DFT results

tetragonal LaPd2ZnAl (I-4m2)
functional: DFT-r2SCAN
plasma frequency: 5.32 eV
rms Fermi velocity: 6.46 ×10⁵ m/s
resistivity times mean free path: 11.6 ×10⁻¹⁶ Ω m²
lowest plasma frequency: 3.72 eV
highest plasma frequency: 5.96 eV
resistivity times mean free path along best axis: 9.34 ×10⁻¹⁶ Ω m²

tetragonal Pt2ZnAl (P4/mmm)
functional: DFT-r2SCAN
plasma frequency: 7.40 eV
rms Fermi velocity: 11.9 ×10⁵ m/s
resistivity times mean free path: 11.3 ×10⁻¹⁶ Ω m²
lowest plasma frequency: 6.17 eV
highest plasma frequency: 9.39 eV
resistivity times mean free path along best axis: 7.48 ×10⁻¹⁶ Ω m²

CaCu5-type YFe5
functional: DFT-r2SCAN
plasma frequency: 4.27 eV
rms Fermi velocity: 3.54 ×10⁵ m/s
resistivity times mean free path: 13.1 ×10⁻¹⁶ Ω m²
lowest plasma frequency: 4.21 eV
highest plasma frequency: 4.39 eV
resistivity times mean free path along best axis: 11.7 ×10⁻¹⁶ Ω m²

tetragonal LaPtGaAl2 (I4mm)
functional: DFT-r2SCAN
plasma frequency: 4.37 eV
rms Fermi velocity: 5.46 ×10⁵ m/s
resistivity times mean free path: 15.2 ×10⁻¹⁶ Ω m²
lowest plasma frequency: 3.53 eV
highest plasma frequency: 4.73 eV
resistivity times mean free path along best axis: 13.3 ×10⁻¹⁶ Ω m²

orthorhombic BaSr3Ir (Pmn21)
functional: r2SCAN+rVV10
plasma frequency: 2.15 eV
rms Fermi velocity: 3.43 ×10⁵ m/s
resistivity times mean free path: 38.3 ×10⁻¹⁶ Ω m²
lowest plasma frequency: 1.94 eV
highest plasma frequency: 2.31 eV
resistivity times mean free path along best axis: 34.6 ×10⁻¹⁶ Ω m²

W2CoB2 (Immm)
functional: DFT-r2SCAN
plasma frequency: 4.41 eV
rms Fermi velocity: 3.97 ×10⁵ m/s
resistivity times mean free path: 10.7 ×10⁻¹⁶ Ω m²
lowest plasma frequency: 3.78 eV
highest plasma frequency: 5.09 eV
resistivity times mean free path along best axis: 8.45 ×10⁻¹⁶ Ω m²

trigonal TlMn3S6 (P-3m1)
functional: r2SCAN+rVV10
plasma frequency: 2.43 eV
rms Fermi velocity: 3.88 ×10⁵ m/s
resistivity times mean free path: 35.3 ×10⁻¹⁶ Ω m²
lowest plasma frequency: 1.28 eV
highest plasma frequency: 2.83 eV
resistivity times mean free path along best axis: 27.0 ×10⁻¹⁶ Ω m²

tetragonal Ti2CoIr2AuAl2 (P-4m2)
functional: DFT-r2SCAN
plasma frequency: 3.42 eV
rms Fermi velocity: 3.51 ×10⁵ m/s
resistivity times mean free path: 15.4 ×10⁻¹⁶ Ω m²
lowest plasma frequency: 3.34 eV
highest plasma frequency: 3.59 eV
resistivity times mean free path along best axis: 14.1 ×10⁻¹⁶ Ω m²

trigonal Ti6Ta2Mo (P-3)
functional: DFT-r2SCAN
plasma frequency: 2.22 eV
rms Fermi velocity: 1.79 ×10⁵ m/s
resistivity times mean free path: 20.4 ×10⁻¹⁶ Ω m²
lowest plasma frequency: 1.89 eV
highest plasma frequency: 2.76 eV
resistivity times mean free path along best axis: 15.0 ×10⁻¹⁶ Ω m²

monoclinic SrAu3In6 (P21/m)
functional: DFT-r2SCAN
plasma frequency: 4.24 eV
rms Fermi velocity: 6.38 ×10⁵ m/s
resistivity times mean free path: 18.9 ×10⁻¹⁶ Ω m²
lowest plasma frequency: 3.21 eV
highest plasma frequency: 5.59 eV
resistivity times mean free path along best axis: 11.2 ×10⁻¹⁶ Ω m²

monoclinic ScAg2Au8 (C2/m)
functional: DFT-r2SCAN
plasma frequency: 4.81 eV
rms Fermi velocity: 7.41 ×10⁵ m/s
resistivity times mean free path: 17.0 ×10⁻¹⁶ Ω m²
lowest plasma frequency: 4.53 eV
highest plasma frequency: 5.06 eV
resistivity times mean free path along best axis: 15.5 ×10⁻¹⁶ Ω m²

tetragonal Sr2CuIn7 (P-4m2)
functional: DFT-r2SCAN
plasma frequency: 4.31 eV
rms Fermi velocity: 8.59 ×10⁵ m/s
resistivity times mean free path: 23.7 ×10⁻¹⁶ Ω m²
lowest plasma frequency: 2.07 eV
highest plasma frequency: 5.07 eV
resistivity times mean free path along best axis: 17.5 ×10⁻¹⁶ Ω m²